Calculated properties

MoP (P-6m2), vacancy-assisted chromium migration, on Mo's site, paired with a vacancy of Mo; RPBE on r²SCAN geometries (remark: the same calculation in r2SCAN missed its lab check); Q at fixed vacancy concentration: 3.76 eV
NiAl (Pm-3m), off-center N on Ni's site; RPBE (remark: not checked against measurements); relative formation energy of N (most stable site = 0) under extreme Ni-rich conditions, at which a native defect forms at no energy cost: 0.04 eV
amorphous indium-gallium oxide (1:5 In:Ga), Ga atom (bonded to 5 O; 3.06 Å from the defect) at an O vacancy holding one H (charge +1; as H on metal; the missing O was bonded to 1 In and 2 Ga; nearest metals Ga at 2.0 Å, In at 2.1 Å, Ga at 3.0 Å, Ga at 3.1 Å and Ga at 3.6 Å); r2SCAN meta-GGA (remark: not checked against measurements; a learned potential made the glass; without the cell's charged background, about 0.2 eV higher per unit of positive charge; with the core hole its sign may differ); initial-state gallium 1s core-electron binding energy minus its mean value in the film without defects: 0.08 eV; initial-state Ga 1s core-level binding energy shift relative to the same atom in the defect-free structure: -0.01 eV
freestanding (001)-oriented Hf0.5Zr0.5O2 thin film 6 cation layers thick, cut from the ferroelectric orthorhombic Pca2_1 phase, polar axis c, Hf and Zr in alternate planes, with 2 H2O taken up on each face per 26 Å² cell, faces named by its polarization as cut; r²SCAN+rVV10 (remark: not checked against measurements; the film left that phase as it relaxed, and what it became depends on the search); ⟨M–O⟩ bond length of 3-coordinated O at the positive polar (P⁺) termination: 2.09 angstrom; average q_Bader of O bound to 3 cations (P+ face): -1.30 e
aqueous cleavage of the Si-O bond of Si(OH)3-OGe(OH)3 (a cluster model of SiGe's oxide) by HO2⁻ (keeping its O-O bond), 3 further explicit waters, etchant at 1 mol/L, associative path; r²SCAN-D4/SMD//B3LYP-D4 (remark: this method missed its lab check; the change with temperature is unreliable); per-bond log10 TST rate (rate in s⁻¹) for 1 M etchant at T = 80 °C: 4.6
amorphous indium-zinc oxide (5:1 In:Zn), O atom (bonded to 4 In; 3.14 Å from the defect) at an O vacancy (charge 0; the missing O was bonded to 2 In and 1 Zn; nearest metals Zn at 1.7 Å, In at 2.1 Å, In at 2.5 Å, Zn at 2.7 Å and In at 3.0 Å); LAK on r²SCAN geometries (remark: such values missed their lab check; a learned potential made the glass; it may ionize in a larger cell); oxygen-17 quadrupolar coupling C_Q: 3.33 MHz
m-HfO2, pair made of a strontium-on-hafnium substitution and a zirconium-on-hafnium substitution, charge -1, spin 1/2, about C1 symmetry, nucleus: Hf with 7 O at 2.03 to 2.28 Å, 3.89 Å from the atom with the most spin; r²SCAN on HSE06 geometries (remark: the isotropic part lacks core polarization); A_iso(¹⁷⁷Hf): 5.30 MHz; ¹⁷⁷Hf anisotropic hyperfine parameter b (A∥ = a + 2b): 3.50 MHz
monoclinic O2Zr, cobalt-on-zirconium substitution, charge +1, spin 2, about C1 symmetry, nucleus: O with 1 Co at 2.08 Å and 3 Zr at 2.11 to 2.23 Å, 2.08 Å from the atom with the most spin; r²SCAN on HSE06 geometries (remark: a lower, rearranged state exists; the ground state is unsure); oxygen-17 quadrupole coupling constant (QCC): -2.17 MHz; net spin within the atom's Voronoi cell: 0.108 electrons
amorphous multicomponent oxide with In, Ga and Zn cations in a mole ratio of 4:1:1, Zn atom (bonded to 3 O; to 4 O without the defect; 2.49 Å from the defect) at an O vacancy (charge 0; the missing O was bonded to 3 In and 1 Zn; nearest metals In at 1.9 Å, In at 2.2 Å, Zn at 2.5 Å, In at 2.6 Å and Ga at 3.2 Å); r2SCAN meta-GGA (remark: not checked against measurements; a learned potential made the glass; with the core hole its sign may differ); initial-state zinc 1s core-electron binding energy minus its mean value in the film without defects: 0.66 eV; initial-state Zn 1s core-level binding energy shift relative to the same atom in the defect-free structure: 0.97 eV
Sn_4/β-Si3N4(10-10) with surface NH2 and NH densities of 4.5 and 4.5 nm⁻², respectively, lowest flat-lying form; r²SCAN+rVV10 (remark: the flat form isn't level); d_min(Sn-Sn) in the cluster: 2.76 angstrom; shortest interatomic distance to N in the surface: 2.36 angstrom; Bader net charge on the supported cluster (positive = electron-deficient): -0.01 e; cluster-projected net spin moment, Hirshfeld scheme: 0.0 μB; adhesion energy relative to the free cluster frozen in its supported geometry (positive = bound): 1.44 eV
isolated Al adatom on Mg(0001); transition-state theory on RPBE with r²SCAN+rVV10's prefactor (remark: the same calculation in r2SCAN+rVV10 missed its lab check on barriers; the prefactor is assumed, and may be tenfold off); exchange frequency per pathway with a surface atom at 25 °C: 36000 s⁻¹; exchange frequency per pathway with a surface atom at 100 °C: 1.3e+06 s⁻¹; exchange frequency per pathway with a surface atom at 250 °C: 8.3e+07 s⁻¹; exchange frequency per pathway with a surface atom at 400 °C: 8.2e+08 s⁻¹
h-BN (P63/mmc), Si on B's site next to a vacancy of N, at the measured lattice, charge +1, spin 1/2, about C2 symmetry, nucleus: B with 2 N at 1.41 to 1.42 Å, with the most spin, mean of 2 alike; PBEsol on HSE06 geometries (remark: the sign means little, as η is near 1); CQ(¹¹B): 3.08 MHz
equilibrium in water between reactants [Ge(OH)5]⁻ + C6H5NO2 and products [Ge(C6H4NO2)(OH)4]⁻ + H2O, ligand, in any protonation state: picolinate; ωB97M-V/SMD//B3LYP-D4 with 12 explicit outer waters plus a DLPNO-CCSD(T) correction found without them (remark: not checked against measurements, and ωB97M-V/SMD's mean absolute error on binding constants is 2.5 log units); common logarithm of the reaction equilibrium constant at 25 °C: 5.8
As2GaIn, PKA on the Ga sublattice, CuAu-ordered zinc blende structure, bonded to 4 As, 144-atom cell at 0 K, kicked about 3° off [111], 5° from pointing at a bonded neighbour, on a line that passes 0.2 Å from the As atom 2.5 Å ahead, one trajectory after a recoil of 13.1 eV; PBEsol on r²SCAN geometries (remark: not checked against measurements); stored energy E_stored of the displacement damage after structural relaxation: 3.06 eV
a (001) superlattice of perovskite SrTiO3 and SrHfO3, 2 and 2 cation planes in turn, stress-free, space group Pmc21, pseudocubic axes a ≤ b; DFT (PBEsol) (remark: the same calculation in r2SCAN+rVV10 missed its lab check; the cell is polar, so this may be a frozen ferroelectric's response; omits the quantum motion that keeps real SrTiO3 non-polar); soft-mode frequency (E ∥ a): 256 cm⁻¹; frequency of the b-polarised soft phonon: 256 cm⁻¹; soft-mode frequency along the c axis: 105 cm⁻¹; fractional soft-mode contribution to ε_ion along a: 0.15; soft-mode dielectric strength normalised to the sum over all polar phonons (E ∥ b): 0.15; relative weight of the soft mode in the phonon part of the permittivity (E ∥ c): 0.20
gas-phase DEA channel Nb(CF3)Cl4 + e⁻ → NbCl4⁻ + CF3; PBE0-D3(BJ)//ωB97X-D3(BJ) (remark: not checked against measurements); thermodynamic energy threshold E_thr at 0 K: -1.21 eV
bimolecular oxidative-addition reaction between Pt(CH3)2(CO)(g) and HI(g) producing PtH(CH3)2I(CO)(g); PW6B95-D3(BJ) on a saddle from the learned potential OrbMol-v2 (remark: not checked against measurements; DFT didn't confirm this saddle); Eel(TS) − Eel(separated reactants) for singlet step 2 of 2: -63.0 kJ mol⁻¹
clean Ru(0001), band of the rock of CH3 bonded to C (4 modes per cell) at the reacting site after the step ZnEt* → Zn* + Et* (earlier: ZnEt2 dissociates at its bond to Et), 1.0 nm² cell; r²SCAN+rVV10 (remark: the product may have lower forms); band composition (share of the assigned motion): 70 %
amorphous indium-zinc oxide (1:2 In:Zn), In atom (bonded to 6 O; 2.60 Å from the defect) at interstitial H (charge +1; as a hydroxyl; nearest metals Zn at 2.4 Å, Zn at 2.5 Å, Zn at 2.5 Å, In at 2.6 Å and Zn at 2.6 Å); LAK on r²SCAN geometries (remark: such values missed their lab check, which had only other elements; a learned potential made the glass); C_Q(¹¹⁵In): 175 MHz
c-CH(SiCl2)CHCHCHCH on Ti5Si3(0001) with mixed Si/Ti termination; rev-vdW-DF2 (remark: the program warned about an electronic state; some starts fell apart, so it may be short-lived); silicon–carbon bond length in the adsorbate: 1.94 angstrom; maximum C-C bond length within the adsorbate: 1.56 angstrom
Ge dangling bond backed by two Ge atoms and one Si atom near the interface of SiO2 on Si0.25Ge0.75(001) at its own lattice constant, 0.5 Å into the Si0.25Ge0.75 from interface 2, total charge 0, reaction: Ge-H → bare Ge + H on a nearby anion; r²SCAN + transition-state theory with a kT/h prefactor (remark: one path at one site in one model; the same calculation in HSE06 missed its lab check); log10 of the zero-point-energy-corrected forward reaction frequency in Hz (s⁻¹) at 125 °C: -19.9; log10 of the zero-point-energy-corrected forward reaction frequency in Hz (s⁻¹) at 400 °C: -6.3; decadic logarithm of the ZPVE-corrected rate constant of the reverse reaction in s⁻¹ at 125 °C: 5.5; decadic logarithm of the ZPVE-corrected rate constant of the reverse reaction in s⁻¹ at 400 °C: 8.8
adsorbed RuO4 on the mixed Ru/Si-terminated (110) surface of CsCl-type RuSi with a precoverage of 12.3 O atoms per nm², 0.97 nm² cell; optB88-vdW//rev-vdW-DF2 (remark: the same calculation in rev-vdW-DF2 missed its lab check on clean surfaces; the surface itself rearranges; the layer rearranges into a higher form than its reference, and a lower one may exist; an adsorbed state may be short-lived; the layer has a lower arrangement that the search missed; the search may have missed a lower arrangement of the layer; may include a further rebuilding of the surface); energy of adsorption (negative = exothermic): -4.64 eV; ΔΔE_ads vs. clean surface (positive = weaker binding): 0.62 eV
protonolysis reaction GeH4(g) + (CH3)2NNH2(g) → GeH3NHN(CH3)2(g) + H2(g); transition-state theory with Eckart tunneling on CCSD(T)//ωB97X-D3(BJ) (remark: the same calculation in ωB97M-V missed its lab check on rates; its basis overbinds saddles with such heavy atoms, so the barrier is probably too low); log10 k at 100 °C (high-pressure limit, k in cm³ molecule⁻¹ s⁻¹): -42.1; log10 k at 200 °C (high-pressure limit, k in cm³ molecule⁻¹ s⁻¹): -36.2; log10 k at 300 °C (high-pressure limit, k in cm³ molecule⁻¹ s⁻¹): -32.2; log10 k at 400 °C (high-pressure limit, k in cm³ molecule⁻¹ s⁻¹): -29.3
gaseous Mo(CO)5(py)⁺, cation of: pentacarbonyl(pyridine)molybdenum; ωB97M-V//ωB97X-D3(BJ); multiplicity of the electronic ground state: 2